Task: estimate the DFT-LDA result for SrCuSeF (P4/nmm).
Answer: formation energy -2.16 eV per atom

Q: What does r²SCAN+D3(BJ) give for Ag2 Sb1 Se4 Sn1 (#10) (-1.2% isotropic strain within the (001) plane)?
A: The density of states within about 0.2 eV of the Fermi level is 0.202 states/eV per atom.

Task: estimate the DFT (r2SCAN) result for Mg1 Pt2 Zr3 (#123).
Answer: density 9.840 g/cm³, mean distance to the nearest neighbour 2.910 Å, lattice constant a 3.545 Å, lattice constant c 9.243 Å and mean distance from the Zr site to its first shell of neighbours 3.114 Å

Q: What does DFT (r2SCAN) give for Al1 Nb2 (#139)?
A: The elastic Debye temperature is 346.8 K.

Task: estimate the DFT (PBEsol) result for Mn2 V2 W1 (#166).
Answer: lowest optical phonon at the zone centre (negative if imaginary) 212.3 cm⁻¹

Q: What does DFT (r2SCAN) give for In3GaAl6As6Sb4 (C2)?
A: The theoretical smallest direct gap is 1.092 eV.

Q: What does SCAN give for Hf3 O8 Ti1 (#115) (lattice fixed to that of Hf3ZrO8)?
A: The hole mass (harmonic mean over directions) is 1.518 m_e.

Task: estimate the hybrid DFT (HSE06) result for Fe1 K1 O3 (#221).
Answer: density of states within about 0.2 eV of the Fermi level 0.261 states/eV per atom, spin polarisation near the Fermi level -50.64 %, shear modulus (Hill average) 85.58 GPa, Young's modulus (Hill average) 207.5 GPa, elastic constant C11 234.3 GPa and elastic constant C44 85.60 GPa

Task: estimate the SevenNet-0 (machine-learned potential) result for CrRu2MgZn (Pmmn) (+1.5% biaxial strain in the (100) plane).
Answer: volume 14.2 Å³ per atom

Task: estimate the DFT-LDA result for NiPdSi2 (P4mm) (remark: without LO-TO splitting).
Answer: highest zone-center phonon frequency 400 cm⁻¹

Task: estimate the r²SCAN0 result for stannite-type Ag2ZnSnS4.
Answer: theoretical band gap 2.31 eV

Task: estimate the r²SCAN+D3(BJ) result for S5 Se1 Ti3 (#156) (lattice fixed to that of Mo3S5Se).
Answer: mean distance to the nearest neighbour 2.402 Å and mean distance from the Ti site to its 6 nearest neighbours 2.412 Å

Q: What does MACE-MPA-0 (machine-learned potential) give for In1 Mg2 Pt2 Zn1 (#115) (at a pressure of 2 GPa)?
A: The volume is 19.8 Å³ per atom.

Q: What does DFT-LDA give for KTl3I4 (Cmmm) (remark: without LO-TO splitting)?
A: The highest zone-center phonon frequency is 125 cm⁻¹.

Task: estimate the SevenNet-l3i5 (machine-learned potential) result for Mg1 Te1 (#87).
Answer: bulk modulus 32 GPa

Q: What does SevenNet-0 (machine-learned potential) give for Ag1 Cu1 Hg1 Sn1 Te4 (#82)?
A: The shear modulus (Hill average) is 8.74 GPa, the Young's modulus (Hill average) is 24.46 GPa, the elastic constant C11 is 49.28 GPa, the elastic constant C12 is 37.63 GPa, the elastic constant C13 is 36.26 GPa and the elastic constant C33 is 45.35 GPa.